{"formula": "cubic Ir2La", "sg": "Fd-3m, no. 227", "xc": "r2SCAN+rVV10", "electronic density of states near the Fermi level (within about 0.4 eV) [states/eV per atom]": 0.656}